Computed values

Crystal; Space group; Case; Method; Remark; Result
clean Ta(110); -; "Si atom (in ClH2Si; bonded to 2 H and Cl, and to 3 Ta of the surface) of the adsorbed product of the step SiH2Cl2 → SiH2Cl* + Cl*, coverage 0.81 per nm²"; RPBE ΔSCF on r2SCAN+rVV10 geometries; "its lab check passed, but had no case like this; the product may have lower forms"; BE(Si 2p3/2) relative to the Fermi edge with single-line experimental calibration 100.11 eV
Ga-Zn-O in the amorphous phase (Ga:Zn at. ratio 5:1); -; "Zn atom (bonded to 4 O; 3.02 Å from the defect) at interstitial H (charge -1; as a hydroxyl; nearest metals Ga at 2.4 Å, Ga at 2.6 Å, Ga at 2.7 Å, Zn at 3.0 Å and Ga at 3.2 Å)"; DFT (r2SCAN); "such values missed their lab check; a learned potential made the glass; metals trap two of the electrons"; "⁶⁷Zn NMR quadrupolar coupling parameter C_Q 20.8 MHz; quadrupolar asymmetry 0.76"
aqueous [Fe(C2H7NO)(OH)(H2O)2]⁺ ion; -; "trigonal bipyramidal, quintet, ligand bound by 1 alcohol OH and 1 amine N, protonated at coordinated alcohol O; ligand, in any protonation state: ethanolamine"; ωB97M-V/SMD//B3LYP-D4 with 12 explicit outer waters; -; intrinsic atomic orbital charge summed over the explicit outer waters 0.06 e
gaseous Sn(NH2)2; -; name: diamidotin; binary-encounter-Bethe (BEB) theory on Hartree-Fock orbitals with an ωB97M-V threshold; not checked against measurements; "⟨σ_ion v⟩ for Maxwellian electrons at kT_e = 2 eV 5.6e-16 m³/s; ⟨σ_ion v⟩ for Maxwellian electrons at kT_e = 5 eV 1.9e-14 m³/s"
aqueous-phase germanium–silicon bond oxidation of Ge(SiH3)3-SiH3 (a model cluster for SiGe) with H2O2 as the oxidant and F⁻ present; -; 3 further explicit waters, etchant at 1 mol/L, its parts already together, a third alternative to the lowest path found, multistep oxidation; ωB97M-V/C-PCM//B3LYP-D4; "this method missed its lab check; ωB97M-V's barriers for Ge and SiGe are far above those from measured etch rates"; free energy of activation ΔG_act (25 °C, max. rise from reactants or any prior minimum) 87.1 kJ mol⁻¹
Al(C2H5)2(hfac) adsorbed on Al/Cu-terminated θ-CuAl2(101); -; hfac: hexafluoroacetylacetonate; r2SCAN+rVV10//rev-vdW-DF2; the same calculation in rev-vdW-DF2 missed its lab check on binding energies; "harmonic free energy of adsorption at 10 Pa and 200 °C -0.51 eV; harmonic free energy of adsorption at 10 Pa and 300 °C -0.18 eV; harmonic free energy of adsorption at 10 Pa and 400 °C 0.15 eV"
HfZrO4; Pc; Au-for-Hf substitution, net spin 1 μB at charge -2 and 0 μB at charge -3; DFT (r2SCAN); "it has rearranged away from the named sites; one vibration describes it poorly; such barriers missed their lab check, and real ones can be far lower"; "classical barrier for electron capture at charge state -2 (configuration-coordinate diagram) 0.19 eV; Marcus-theory energy barrier to electron capture, initial charge -2 0.03 eV"
clean Si(001)-2×1 at an in-plane strain of +1.5%; -; "reaction Bi (second layer) + Si (top layer) → Bi (top layer) + Si (second layer) (direct exchange between the top two layers; the two bonded atoms swap places directly, with no adatom or vacancy to help), 2.44 nm² cell"; RPBE//r2SCAN+rVV10; "not checked against measurements; a bare dimer is flat rather than buckled in some state; on this stretched face a flat dimer may be lower"; "reaction energy -1.23 eV; ΔE to the best-site product found -1.43 eV"
lone Na atom on free-standing graphene with a single C vacancy, strained by +2% biaxially; -; -; HSE06+rVV10 on r2SCAN+rVV10 geometries; the same calculation in r2SCAN+rVV10 missed its lab check; energy relative to an adatom on the pristine sheet at its deepest site -1.34 eV
reaction Hf(cyclo[CCHCHCHCH])Cp(NH)Cl* → HfCp(NH)Cl* + cyclo[CCHCHCHCH]* on Hf/N-terminated HfN(100); -; -; RPBE//rev-vdW-DF2; this method puts whole depositions too far uphill; ΔE_rxn (species adsorbed separately) 0.50 eV
clean NiSi(010) slab (Miller indices referred to the Pnma cell with b shortest); -; "N atom (bonded to 2 C and Zr, and to Si of the surface; one of 2 alike) of intact adsorbed Zr(NEtMe)4, coverage 0.44 per nm²"; r2SCAN on r2SCAN+rVV10 geometries; "the thin slab distorts; the surface is metastable, as it has a lower form; partly dissociated, with a bond stretched by over 18%"; "ground-state Bader charge of N -1.52 e; q_Bader(N) with the core hole (hole charge included) -1.34 e; core-hole-induced increase in the adsorbate's Bader electron count (overestimates CT) 0.46; spread of initial-state N 1s binding-energy shifts over like sites (maximum minus minimum) 0.15 eV"
amorphous oxide with a metal composition of In:Ga:Zn = 5:1:6; -; "In atom (with a share of the trapped electrons; neighbours O at 2.20, 2.20, 2.21 and 2.60 Å; nearest metal In at 3.06 Å; 1.67 Å from the defect) at an O vacancy (charge 0; the missing O was bonded to 2 In and 2 Zn; nearest metals In at 1.7 Å, Zn at 1.7 Å, In at 2.4 Å, Zn at 2.7 Å and Zn at 3.1 Å)"; DFT (r2SCAN); a learned potential made the glass; defect-induced increase in the s-electron population of the atom's sphere 0.16